crystal	symmetry	system	theory	result
D019 Ti3In	P63/mmc	(10-10) surface, 10.1 Å film	r2SCAN	calculated Eg 0.00 eV
LaCuIn2	-	(001)-oriented film, about 11 Å thick (on the ordered crystal's own axes), with Ga for the outermost In	PBEsol	average distance from each atom to its closest neighbor 2.773 angstrom; thickness between the outermost atoms 9.525 angstrom; shortest interatomic distance between a substituted site and the remainder of the film 2.660 angstrom
NaFeO2	Pc, #7	substitutional Mn impurity at the Fe site (Mn_Fe), 1 in 8	HSE06	calculated largest gap near EF 2.638 eV; calculated energy of the lowest unoccupied state relative to the highest occupied state 2.638 eV; total spin moment per cell 1 μ_B; largest atomic spin magnetic moment 3.895 μ_B
WRh5	P-62m, #189	-	MS-PBEl	density of states within about 0.4 eV of the Fermi energy 1.000 states/eV per atom
Ti2MoSb	P4/mmm, #123	(110) slab, 12.0 Å film	HISS	calculated Eg 0.00 eV
LaHI2	-	neutral H vacancy (V_H) in a sheet, 64-atom cell	r2SCAN	ionization potential (IP) 4.42 eV
Mn2CoAl2B2	Cmmm, #65	-	PBEsol	total magnetic moment per atom 0.13 μB/atom
Be2Zn3S3Se2	R3m	neutral S vacancy (next to 3 Be and 1 Zn), 40-atom cell	MGGAC	calculated largest gap near EF 2.115 eV; calculated energy of the lowest unoccupied state relative to the highest occupied state 2.115 eV